Computed values

compound  space group  system  functional  result  measured
Ca3Hg3As2P  P-6  -  PET-OMat-S (machine-learned potential)  formation enthalpy -0.60 eV/atom  -
hexagonal CuSe  -  +1.5% (0001) biaxial strain  PBE  lattice parameter a 4.093 Å; unit cell dimension c 17.45 Å; ρ 5.609 g/cc; nearest-neighbor distance averaged over all atoms 2.416 Å; smallest first-neighbour distance of selenium 2.363 Å; longest Se bond length in the first coordination shell 2.497 Å  unstrained CuSe (hexagonal, P63/mmc): a = 3.94, c = 17.26 Å; unstrained CuSe (klockmannite, P63/mmc): density = 6.128 g/cm³ (298 K, X-ray cell volume)
Nb3Mo3Al2  Pmm2, no. 25  -  r²SCAN  average volume per atom 16.2 Å3/atom  -
GeSSe  Pc, no. 7  -  LDA  computed band-gap energy 1.69 eV  -